## MgO3Re (space group R-3)
r2SCAN with spin-orbit coupling, self-consistent results
self-consistent anisotropy constant K in r2SCAN: -22.62 MJ/m³
self-consistent anisotropy energy per magnetic atom in r2SCAN: -7.324 meV

## MnReSi (space group P-62m)
r2SCAN with spin-orbit coupling, self-consistent results
self-consistent anisotropy constant K in r2SCAN: 8.44 MJ/m³
self-consistent anisotropy energy per magnetic atom in r2SCAN: 2.150 meV